Simulation summary

Langmuir–Hinshelwood step Al(CH3CH(CH2)CH3)2* + RuCl4* → Al(CH3CH(CH2)CH3)2Cl* + RuCl3* on the Al-terminated RuAl(100) slab | rev-vdW-DF2 (remark: this method puts whole depositions too far uphill; a bond is so stretched that an adsorbate may be little more than its pieces) | reaction energy with each species adsorbed separately -0.70 eV
otherwise bare Si(001)-(2×1), reaction Si2H5* → SiH2* + SiH3* (decomposition of an adsorbed fragment; the group's SiH3 moves to a surface Si atom that is three or more bonds from its site, and its Si atom bonds to a surface Si atom that is bonded to its site) at neighbouring atoms of two dimers in one row (Si-Si2H5 and Si-H), lateral cell area of 2.36 nm² | RPBE//r2SCAN+rVV10 (remark: not checked against measurements; a bare dimer is flat rather than buckled in some state) | reaction energy (ΔE_rxn) -0.57 eV